Within DFT-r2SCAN, ordered Ba1.5Sr0.5NiBiO6 (P-4m2, #115) is found to have a formation energy of -1.91 eV/atom. Bi2SnHg (Pmmn, #59) was studied in revTPSS (remark: doubtful: it includes the strain energy of another functional's geometry), where its formation energy equals 0.02 eV/atom. Within DFT-PBEsol, PtCo2TiSi4 (Pm, #6) is found to have a formation energy of -0.51 eV/atom. Within DFT-PBEsol, BaLa5Se8 (I-4) is found to have a formation energy of -2.06 eV/atom. TiCaCl6 (R-3, #148) was studied in DFT-PBEsol, where its formation energy equals -1.88 eV/atom. Al2Ga4InAs7 (R3m, #160) was studied in MS-B86bl (remark: doubtful: it includes the strain energy of another functional's geometry), where its formation energy equals -0.37 eV/atom. Within LAK, C7Si (P-4m2, #115) is found to have a formation energy of 0.31 eV/atom. Fe6TlGe (P4/mmm) was studied in PET-OMat-S (machine-learned potential), where its formation energy equals 0.16 eV/atom. Within DFT-PBEsol, Y2Hf3N4 (P-3m1) is found to have a formation energy of -1.72 eV/atom. NiPd3Fe3Mn (Pmm2, #25) was studied in SevenNet-0 (machine-learned potential), where its formation energy equals -0.03 eV/atom. Within r2SCAN+rVV10, ordered Hf0.8Zr0.2S0.2Te1.8 (Cm, #8) is found to have a formation energy of -1.07 eV/atom. Within rMS-RPBEl, HgBaSi (P63/mmc, #194) is found to have a formation energy of -0.43 eV/atom. Within vdW-DF-cx, PbGe2H6 (C2/m) (remark: doubtful: it includes the strain energy of another functional's geometry) is found to have a formation energy of 0.24 eV/atom. Within DFT-PBEsol, Au8W (I4/mmm, #139) is found to have a formation energy of 0.23 eV/atom. Mg4KAs3 (R-3m, #166) was studied in DFT-PBEsol, where its formation energy equals -0.62 eV/atom. WSnS3Se (C2/m, #12) was studied in SG4 (remark: doubtful: it includes the strain energy of another functional's geometry), where its formation energy equals -0.29 eV/atom.